DFT results

Calculations on Al5Ga3N8 in C222 (-1.5% uniaxial strain along [100]) with r2SCAN yield a calculated band gap E_g of 2.89 eV.
With r2SCAN, we obtain for gamma-MoC in P-6m2 (+1.5% biaxial strain in the (0001) plane) a calculated band gap E_g of 0.00 eV. When unstrained MoC (phase not stated) is measured, the band gap is 0 eV (a metal, no gap).